DFT results

formula & space group & case & functional & result & experimental value \\
\hline
NaGaOSe & Pmm2 & at 2 GPa & PBE+D4 & average DOS within approximately ±0.2 eV of the Fermi level 0.292 states/eV per atom & - \\
ordered W₀.₇₅Mo₀.₂₅N & Pmm2, No. 25 & -0.8% biaxial strain in the (100) plane & optB88-vdW & average DOS within approximately ±0.2 eV of the Fermi level 0.514 states/eV per atom & - \\
S1 Se3 Ta1 W1 & P3m1, No. 156 & -2.4% biaxial strain in the (11-20) plane & r²SCAN+rVV10 & average DOS within approximately ±0.2 eV of the Fermi level 0.400 states/eV per atom & - \\
Hf1 Se2 & P3̄m1, No. 164 & on the lattice of HfS2 & PBE+D3(BJ) & average DOS within approximately ±0.2 eV of the Fermi level 0.117 states/eV per atom; G_VRH 44.27 GPa; Hill-averaged Young's modulus 109.6 GPa; single-crystal elastic constant C11 145.7 GPa; single-crystal elastic constant C12 34.73 GPa; single-crystal elastic constant C13 34.79 GPa & - \\
O6 Sn1 W1 Yb1 & P4mm, No. 99 & at 3 GPa & PBEsol & average DOS within approximately ±0.2 eV of the Fermi level 0.697 states/eV per atom & - \\
Ag1 Br6 K2 W1 & Fm3̄m, No. 225 & at 1 GPa & PBE & average DOS within approximately ±0.2 eV of the Fermi level 1.154 states/eV per atom & - \\
Al1 Sb1 & Cmcm, No. 63 & - & PBEsol & average DOS within approximately ±0.2 eV of the Fermi level 0.327 states/eV per atom; total energy per atom referenced to the zinc-blende (B3) structure 128.2 meV atom⁻¹ & - \\
Ag & Fm3̄m, No. 225 & - & PBE & average DOS within approximately ±0.2 eV of the Fermi level 0.270 states/eV per atom; mean carrier speed at the Fermi energy 14.20 10⁵ m/s; G_VRH 26.44 GPa; Hill-averaged Young's modulus 72.18 GPa; single-crystal elastic constant C11 103.9 GPa; single-crystal elastic constant C12 81.74 GPa & shear modulus 28 GPa (fcc), Young's modulus 75 GPa (annealed), C11 122.2 GPa (single crystal), C12 89.4 GPa (single crystal) \\